First-principles data

Compound; Space group; System; lab value; Functional; Calculated band gap [eV]
SrMg2SbBi; #156; lattice fixed to that of BaMg2SbBi; -; PBEsol+D3(BJ); 0.84
delafossite silver gallium oxide; #166; ε_biax = -3% in the (0001) plane, all other strains zero; unstrained AgGaO2 (α, delafossite, R-3m): band gap = 2.38 eV; DD-r2SCANH; 2.38
Ta3NbW4; #123; -; -; vdW-DF3-opt1; 0.00
TaVWRu; P4mm; -4.5% uniaxial strain along [110], other dimensions held; -; rev-vdW-DF2; 0.00
Hg5S4Te; I-4; -; -; DFT-HSE06; 0.23
LaTeF; #194; -; -; DFT-HSE06; 1.66
Au2ZnSnS4; I-42m; -; -; N12-SX; 0.35
ceria (CeO2); -; uniaxially strained by +0.8% along [110]; unstrained CeO2 (cubic, Fm-3m): band gap = 3.2 eV; EV93; 1.93
BaPtZn; #187; -; -; HSEsol+SOC; 0.00
Al2PAs; #115; -; -; DFT-PBEsol; 1.12
chalcopyrite silver indium telluride; -; ε_biax = -2.4% in the (100) plane, all other strains zero; unstrained AgInTe2 (I-42d): band gap = 1.0 eV (bulk); GW (G0W0@HSE06); 1.20
TeI3; #8; -; -; MS1; 1.53
Sn2PtS3Se3; #8; (001)-plane biaxial strain: -1%; -; rVV10; 0.62
CaCdOS; #186; -; -; DFT-HSE06; 2.82
InAl3P2As2; #38; -; -; r2SCAN0; 2.50
Ge2SiC; #115; uniaxial [110] strain of +2.25%, laterally clamped; -; DFT (LDA); 0.00
Mg2Si2P3Sb; #5; lattice fixed to that of Mg2Si2P3As; -; PBEsol+D3; 0.72
MgY2Cu; #99; lattice fixed to that of MgY2Ag; -; DFT-HSE06; 0.00
HfCdGa2; #12; -; -; DFT-HSE06; 0.00
Cu2CaSiSe4; #121; -; -; DFT-HSE06; 2.30
BaSrPd2Zn2; #164; -; -; DFT-HSE06; 0.00
Mg6PtGa2; #189; -; -; DFT-PBEsol; 0.00
RbLiHgF6; #149; lattice fixed to that of KLiHgF6; -; TPSS; 0.00
In3GaNAs3; #160; -; -; DFT-HSE06; 0.00
Ag2Hg4B2Se3S5; #1; -; -; B3PW91; 1.62
GaAl2BAs4; #156; lattice fixed to that of GaAl2BP4; -; optB88-vdW; 0.32
half-Heusler HfPdSn; -; P = 1.5 GPa; -; DFT-HSE06; 0.61
Ti4C3; #12; -; -; r2SCAN+SOC; 0.00
WRh2Ni; #139; -; -; DFT-HSE06; 0.00
SiGe4C; #156; -; -; DFT-HSE06; 0.00
Cd2Hg3STe4; #8; uniaxially strained by -0.8% along [010]; -; PBEsol0+SOC; 0.70
HfZr2C2; #12; -; -; DFT (LDA); 0.00